DFT results

Within r2SCAN with semicore states, an O atom (bonded to 2 In and 1 Zn at 1.95 to 2.07 Å) in InGaZnO4 quenched into the amorphous state at 270 K ps⁻¹ (defect-free, quenched sample 3) (remark: such values missed their lab check; a learned potential made the glass) is found to have a quadrupole coupling C_Q of ¹⁷O of -4.90 MHz.